First-principles data

monoclinic PdTa3Si3 (C2/m) | r2SCAN meta-GGA | enthalpy of formation -0.5 eV per atom
cubic Sn3InNi2 (Pn-3m) | r2SCAN meta-GGA | a-axis length 6.194 Å | crystallographic density Dx 8.222 g/cm^3 | average nearest-neighbor distance ⟨dNN⟩ 2.682 Å
orthorhombic Ga3Ba4Ge (Pmm2) | r2SCAN meta-GGA | enthalpy of formation -0.5 eV per atom
monoclinic CuAg2FrS2 (C2/m) | DFT (PBEsol) (remark: without LO-TO splitting) | highest Γ-point phonon frequency 408 cm^-1